Computed values

rev-vdW-DF2 run on atomic H adsorbed on W(110), with half a layer of O in threefold hollows (2×1), surface coverage 0.88 /nm² finished: shortest bond from adsorbate H to surface W = 1.87 Å
r2SCAN+rVV10 run on atomic H adsorbed on bare WC(0001), ending in W, surface coverage 1.14 /nm² finished: shortest bond from adsorbate H to surface W = 1.96 Å